First-principles data

tetragonal WSi2 / DFT-PBE / near-Fermi-level density of states (DOS, window half-width ≈ 0.4 eV) 0.129 states/eV per atom
ordered Sn0.5Si0.5Se2 (P2_1/c, no. 14) / DFT-r2SCAN / near-Fermi-level density of states (DOS, window half-width ≈ 0.4 eV) 0.202 states/eV per atom
ordered Hf0.4Zr0.6N (C2/m, no. 12) / DFT-PBEsol / near-Fermi-level density of states (DOS, window half-width ≈ 0.4 eV) 0.322 states/eV per atom
A15 Nb3Ir, neutral Nb vacancy (V_Nb), supercell size: 32 atoms / DFT-r2SCAN / near-Fermi-level density of states (DOS, window half-width ≈ 0.4 eV) 0.711 states/eV per atom
Zr2CN (R-3m, no. 166), neutral C vacancy (V_C), supercell size: 28 atoms / DFT-PBEsol / near-Fermi-level density of states (DOS, window half-width ≈ 0.4 eV) 0.271 states/eV per atom
NbW4 (R-3m, no. 166), substitutional Ta on the Nb site (Ta_Nb), x_Ta = 25% / DFT (LDA) / near-Fermi-level density of states (DOS, window half-width ≈ 0.4 eV) 0.435 states/eV per atom
In2NAs (P3m1) / DFT-PBEsol / near-Fermi-level density of states (DOS, window half-width ≈ 0.4 eV) 0.183 states/eV per atom
ordered TaWSe2.5Te1.5 (P3m1, no. 156) / optB88-vdW (remark: doubtful) / near-Fermi-level density of states (DOS, window half-width ≈ 0.4 eV) 0.440 states/eV per atom
HfZrCrN3 (P3m1, no. 156), neutral Cr-on-Zr antisite (Cr_Zr), supercell size: 24 atoms / DFT (LDA) / near-Fermi-level density of states (DOS, window half-width ≈ 0.4 eV) 0.387 states/eV per atom / spin polarization near the Fermi level 5.61 % / total spin moment per cell 11.22 Bohr magnetons / largest atomic spin magnetic moment 2.465 Bohr magnetons
VCr (Pm-3m, no. 221) / DFT-r2SCAN / near-Fermi-level density of states (DOS, window half-width ≈ 0.4 eV) 0.901 states/eV per atom / directionally averaged bare plasma frequency 7.420 eV / bulk resistivity × MFP, directional mean 5.358 10⁻¹⁶ Ω m²
ThPd4Al8 (I4/mmm) / DFT-r2SCAN / near-Fermi-level density of states (DOS, window half-width ≈ 0.4 eV) 0.319 states/eV per atom
SnCSi6 (R3m, no. 160) / DFT-PBE / near-Fermi-level density of states (DOS, window half-width ≈ 0.4 eV) 0.134 states/eV per atom
TaNb2Ru9 (P4/mmm, no. 123), neutral Nb vacancy (V_Nb), supercell size: 24 atoms / DFT-PBE / near-Fermi-level density of states (DOS, window half-width ≈ 0.4 eV) 1.234 states/eV per atom
ThCr2Si2-type KNi2Se2 (I4/mmm, no. 139), neutral Ni vacancy (V_Ni), supercell size: 25 atoms / DFT-PBE / near-Fermi-level density of states (DOS, window half-width ≈ 0.4 eV) 1.093 states/eV per atom
Hf3Zr2N5 (C2/m) / DFT-PBEsol / near-Fermi-level density of states (DOS, window half-width ≈ 0.4 eV) 0.303 states/eV per atom
ordered Ge0.5SiSn0.5C (P3m1, no. 156), neutral Ge vacancy (V_Ge) (site 1 of 2), supercell size: 48 atoms / r2SCAN+rVV10 / near-Fermi-level density of states (DOS, window half-width ≈ 0.4 eV) 0.090 states/eV per atom
Fe3PdPt3Ni5 (Pmmm), Cu substituting for Ni (site 1 of 3), 20% Cu / DFT-PBEsol / near-Fermi-level density of states (DOS, window half-width ≈ 0.4 eV) 0.948 states/eV per atom / spin polarization near the Fermi level -51.43 % / total spin moment per cell 13 Bohr magnetons / largest atomic spin magnetic moment 3.063 Bohr magnetons
Ca2MgNi3H9 (P-3m1) / revPBE / near-Fermi-level density of states (DOS, window half-width ≈ 0.4 eV) 0.155 states/eV per atom / mixing energy relative to CaNiH3 and MgNiH3 in the R-3m structure 1.067 meV per atom
rutile VO2, substitutional Ta on the vanadium site (Ta_V), +1.6% biaxial strain in the (001) plane, 1/8 doping / DFT-PBEsol / near-Fermi-level density of states (DOS, window half-width ≈ 0.4 eV) 0.470 states/eV per atom / spin polarization near the Fermi level 73.99 % / total spin moment per cell 7.958 Bohr magnetons / largest atomic spin magnetic moment 1.207 Bohr magnetons
FeCo2Ni2Pd3 (Pm, no. 6) / DFT-PBEsol / near-Fermi-level density of states (DOS, window half-width ≈ 0.4 eV) 1.121 states/eV per atom / spin polarization near the Fermi level -60.47 % / largest atomic spin magnetic moment 2.871 Bohr magnetons / mixing energy relative to FeCo2Ni5 and FeCo2Pd5 in the Pm structure 27.31 meV per atom
CdI2-type PtSe2, neutral Se-on-Pt antisite (Se_Pt), biaxially strained by -2% in the (0001) plane, cell of 27 atoms / PBE+D3(BJ) / near-Fermi-level density of states (DOS, window half-width ≈ 0.4 eV) 0.304 states/eV per atom
AlCu (P4/mmm, no. 123) / revPBE / near-Fermi-level density of states (DOS, window half-width ≈ 0.4 eV) 0.296 states/eV per atom
Co2Cu (P-3m1), Ni substituting for Co, 1 in 18 / DFT (LDA) / near-Fermi-level density of states (DOS, window half-width ≈ 0.4 eV) 0.971 states/eV per atom / spin polarization near the Fermi level -49.72 % / total spin moment per cell 26.32 Bohr magnetons / largest atomic spin magnetic moment 1.513 Bohr magnetons
Ta2CN (Imm2, no. 44) / SCAN / near-Fermi-level density of states (DOS, window half-width ≈ 0.4 eV) 0.463 states/eV per atom